First-principles data

With HSE06+D3(BJ), we obtain for TaTi2Se6 in C2/m, No. 12 (-1.2% biaxial strain in the (001) plane) a cell volume per atom of 21 A^3/atom.

Calculations on TiPdGe in P-62m, No. 189 (+1.6% uniaxial strain along [0001]) with vdW-DF3-opt2 yield a calculated energy gap of 0.0 eV.